Computed values

HSE06 run on monoclinic hafnium oxide, (S_{O}–W_{Hf}) defect complex, charge +1, spin 1/2, on the O site with 4 Hf at a mean 2.20 Å, about C1 symmetry, nucleus: W with 6 O at 1.86 to 2.37 Å and 1 S at 2.27 Å, part of the defect and with the most spin finished: Voronoi atomic spin population ρ = 0.742 electrons, net s-electron spin within the atom's projector augmented-wave sphere = 0.043 electrons, p-projected spin magnetization within the atom's PAW sphere = 0.003 electrons, atomic d spin population ρ_d (PAW sphere) = 0.714 electrons